DFT results

Task: estimate the DFT-HSE06 result for the point defect Co_Ga in gallium mononitride (in its lowest form at each charge) (remark: not checked against measurements).
Answer: relaxation volume in charge state +1 with the Fermi level at the valence band maximum -0.1 Å^3, trace of the relaxation volume tensor for q = +1, EF at the CBM 6.0 Å^3, linear strain dependence of the formation energy under in-plane biaxial tension on (001), defect charge +1, Fermi level pinned at the valence band edge -24 meV/% and strain sensitivity of the charged-state formation energy at the VBM, q = +1, uniaxial tensile stress along [100], signed per unit tensile strain -8 meV/%

Task: estimate the ωB97M-V//ωB97X-D3(BJ) result for the gas-phase oxidative addition Ru(C2H5)Cp(CO) + H2O → RuH(C2H5)Cp(OH)(CO) (remark: this method missed its lab check on activation energies).
Answer: enthalpy of activation at 298 K (singlet pathway, from separated reactants) 104.6 kJ mol⁻¹

Q: What does transition-state theory on rev-vdW-DF2//r²SCAN+rVV10 give for the reaction O-H* + GeCl4 → O-GeCl3* + HCl on a-Al2O3 slab with 7.2 surface OH per nm² (1.11 nm² cell, gas at 10 Pa) (remark: this method missed its lab check on sticking probabilities; one patch of a glass that a learned potential made; the slab has a lower form)?
A: The log10 kr (reverse reaction, kr in s⁻¹) at 250 °C is 9.2 and the log10 of the reaction probability at 250 °C is -0.5.

Task: estimate the one-shot HSE06 on r²SCAN+rVV10 orbitals and geometries result for a freestanding (211)-oriented antipolar Pbca HfO2 thin film with a thickness of 5 cation layers (indexed on a 10.0 × 5.2 × 5.0 Å cell, in-plane lattice relaxed, with areas as cut, bare) (remark: not checked against measurements; the k-mesh can miss a band edge).
Answer: average ionization potential of the two surfaces 7.89 eV, EA (average of both surfaces) 2.33 eV and theoretical E_gap (counting any surface states) 5.57 eV

Task: estimate the ωB97M-V//ωB97X-D3(BJ) result for gaseous MoS3 (name: molybdenum trisulfide) (remark: not checked against measurements; unsure, as CCSD(T) disagrees; the double hybrid and the other functionals disagree; spin-contaminated).
Answer: adiabatic ionisation potential (AIP) for forming the rearranged cation 8.31 eV

Task: estimate the optB88-vdW//rev-vdW-DF2 result for the reaction TiNF3* → TiF3* + N* on N/Ti-terminated TiN(100) (remark: this method puts whole depositions too far uphill).
Answer: energy of reaction with all species adsorbed separately 2.74 eV

Task: estimate the DFT-HSE06 result for the point defect S_Si in 4H-carborundum (on the quasi-cubic site of Si, net spin 1 μB at charge -1 and 0 μB at charge -2) (remark: such values missed their lab check).
Answer: emission linewidth at 0 K for hole capture by the -2 charge state 0.39 eV

Task: estimate the DFT-PBEsol result for antipolar Pbca ZrO2 co-doped with 6.25% La and 6.25% Ga on the cation sublattice and charge-compensated by 3.12% vacancies on the O sublattice (stress-free, one quasi-random Zr28La2Ga2O62 cell) (remark: not checked against measurements; the polar phase is strongly distorted).
Answer: relative energy (polar Pca2_1 phase = 0) 2.9 meV per formula unit